Simulation summary

Compound & Space group & System & Functional & Result \\
\hline
orthorhombic CaNiGa2 & Cmcm & - & r2SCAN & mean on site force constant (Ca) 71 N/m; mean on site force constant (Ni) 113 N/m; mean on site force constant (Ga) 95 N/m \\
rock-salt YSb & Fm-3m & holes & HSE06+SOC & highest power factor over relaxation time (300 K) 0.28 ×10¹⁰ W/(m K² s); highest power factor over relaxation time (600 K) 1.1 ×10¹⁰ W/(m K² s); highest power factor over relaxation time (900 K) 2.4 ×10¹⁰ W/(m K² s) \\
LiLa(CO3)2 & C2/c & - & HSE06 & electronic permittivity 2.89; refractive index 1.70; birefringence 0.146; reflectance below the gap 0.067; electronic polarisability 10.5 Å³ per formula unit \\
rhombohedral NiSnF6 & R-3 & at 300 K & r2SCAN+U & frequency below which heat is carried in 100 nm grains (50%) 73 cm-1; frequency below which heat is carried in 100 nm grains (90%) 167 cm-1 \\